Computed values

| compound | case | theory | remark | result |
|---|---|---|---|---|
| amorphous Ga2O3 | O atom (bonded to 3 Ga at 1.84 to 1.94 Å), defect-free, quenched sample 2 | HSE06 on r2SCAN geometries | such values missed their lab check; a learned potential made the glass | quadrupole coupling C_Q of ¹⁷O 5.53 MHz |
| amorphous phase of InGaZnO₄ (270 K/ps quench) | O atom (bonded to 2 Ga and 1 Zn at 1.83 to 2.07 Å), defect-free, melt-quenched sample 8 | r2SCAN with semicore states | such values missed their lab check; a learned potential made the glass | quadrupole coupling C_Q of ¹⁷O 3.39 MHz |
| gallium zinc oxide (amorphous, 1 Ga per 2 Zn) | O atom (bonded to 2 Ga; 3.83 Å from the defect) at an O vacancy holding two H (charge +2; as one H on metal and a hydroxyl; the missing O was bonded to 2 Ga and 1 Zn; nearest metals Ga at 1.8 Å, Ga at 1.9 Å, Zn at 2.3 Å, Zn at 2.7 Å and Zn at 3.6 Å) | LAK on r2SCAN geometries | such values missed their lab check; a learned potential made the glass | quadrupole coupling C_Q of ¹⁷O -4.42 MHz |
| a-In–Ga–Zn–O with cation ratio In:Ga:Zn = 3:1:2 | O atom (bonded to 3 In and 1 Zn; 3.06 Å from the defect) at an O vacancy (charge +2; the missing O was bonded to 3 In and 1 Ga; nearest metals Ga at 2.2 Å, In at 2.3 Å, In at 2.4 Å, In at 2.5 Å and Zn at 3.2 Å) | LAK on r2SCAN geometries | such values missed their lab check; a learned potential made the glass | quadrupole coupling C_Q of ¹⁷O 3.24 MHz |
| indium gallium oxide (amorphous, 1 In per 2 Ga) | O atom (bonded to 1 In and 2 Ga at 1.81 to 2.28 Å), defect-free, melt-quenched sample 1 | HSE06 on r2SCAN geometries | such values missed their lab check; a learned potential made the glass | quadrupole coupling C_Q of ¹⁷O 6.27 MHz |
| indium gallium oxide (amorphous, 3 In per 1 Ga) | O atom (bonded to 3 In and 1 Ga at 1.90 to 2.30 Å), defect-free, melt-quenched sample 2 | HSE06 on r2SCAN geometries | such values missed their lab check; a learned potential made the glass; the sign means little, as η is near 1 | quadrupole coupling C_Q of ¹⁷O -2.05 MHz |
| indium zinc oxide (amorphous, 1 In per 2 Zn) | O atom (bonded to 2 In and 2 Zn at 1.98 to 2.49 Å), defect-free, melt-quenched sample 2 | HSE06 on r2SCAN geometries | such values missed their lab check; a learned potential made the glass | quadrupole coupling C_Q of ¹⁷O -2.53 MHz |
| a-In–Ga–Zn–O with cation ratio In:Ga:Zn = 4:1:1 | O atom (bonded to 2 In and 2 Zn at 2.04 to 2.28 Å), defect-free, melt-quenched sample 1 | r2SCAN with semicore states | such values missed their lab check; a learned potential made the glass | quadrupole coupling C_Q of ¹⁷O 1.76 MHz |
| a-In–Ga–Zn–O with cation ratio In:Ga:Zn = 1:3:2 | O atom (bonded to 2 Ga and 1 Zn at 1.82 to 1.95 Å), defect-free, melt-quenched sample 5 | r2SCAN with semicore states | such values missed their lab check; a learned potential made the glass | quadrupole coupling C_Q of ¹⁷O 4.71 MHz |
| indium zinc oxide (amorphous, 1 In per 3 Zn) | O atom (bonded to 2 In and 2 Zn at 2.01 to 2.32 Å), defect-free, melt-quenched sample 1 | LAK on r2SCAN geometries | such values missed their lab check; a learned potential made the glass | quadrupole coupling C_Q of ¹⁷O 3.20 MHz |
| a-In–Ga–Zn–O with cation ratio In:Ga:Zn = 2:3:1 | O atom (bonded to 1 In and 2 Ga; 2.61 Å from the defect) at interstitial H (charge -1; as H on metal; nearest metals In at 1.8 Å, Ga at 1.8 Å, Zn at 2.8 Å, Ga at 3.0 Å and In at 3.1 Å) | LAK on r2SCAN geometries | such values missed their lab check; a learned potential made the glass; usually not the lowest form at this charge | quadrupole coupling C_Q of ¹⁷O 4.77 MHz |
| a-In–Ga–Zn–O with cation ratio In:Ga:Zn = 1:1:4 | O atom (neighbours Ga at 1.88 Å (which has 3 O), Zn at 1.95 Å (4 O), Zn at 2.01 Å (4 O), In at 2.39 Å (5 O); 2.67 Å from the defect) at an O vacancy holding one H (charge -1; as H on metal; the missing O was bonded to 1 In, 1 Ga and 1 Zn; nearest metals Ga at 2.0 Å, In at 2.1 Å, Zn at 2.4 Å, In at 3.2 Å and Zn at 3.5 Å) | HSE06 on r2SCAN geometries | such values missed their lab check; a learned potential made the glass; it may ionize in a larger cell; metals trap two of the electrons, and in HSE06 such forms are almost never as stable as charge +1 | quadrupole coupling C_Q of ¹⁷O -2.28 MHz; field-gradient asymmetry η 0.14 |